DFT results

| compound | space group | theory | result |
|---|---|---|---|
| BaCaSi2 | Amm2 | r²SCAN | ε_2^inter(0.5 eV) 9.5; ε_2^inter(0.75 eV) 9.9; ε_2^inter(1 eV) 9.0; ε_2^inter(1.25 eV) 8.4; ε_2^inter(1.5 eV) 8.0; ε_2^inter(2 eV) 11 |
| monoclinic La4IrTeS2 | P2/m, #10 | r2SCAN+rVV10 | ε_2^inter(3 eV) 7.8; ε_2^inter(5 eV) 8.2 |
| monoclinic Y3IrCu3 | C2/m, #12 | r²SCAN | ε_2^inter(3 eV) 11; ε_2^inter(5 eV) 6.0 |
| tetragonal Y2HfAl9 | P4/mmm, #123 | r²SCAN | ε_2^inter(3 eV) 22; ε_2^inter(5 eV) 9.8 |
| orthorhombic Sc2RhPdGa4 | Amm2, #38 | r²SCAN | ε_2^inter(0.5 eV) 55; ε_2^inter(0.75 eV) 28; ε_2^inter(1 eV) 21; ε_2^inter(1.25 eV) 23; ε_2^inter(1.5 eV) 23; ε_2^inter(2 eV) 16 |
| tetragonal Ba2Rh3PdBi4 | P-4m2, #115 | r2SCAN+rVV10 | ε_2^inter(3 eV) 7.3; ε_2^inter(5 eV) 7.6 |
| monoclinic La2CuIn2 | C2/m, #12 | r²SCAN | ε_2^inter(3 eV) 8.9; ε_2^inter(5 eV) 7.5 |
| tetragonal ScCu2Sn2 | I4/mmm, #139 | r²SCAN | ε_2^inter(3 eV) 19; ε_2^inter(5 eV) 10 |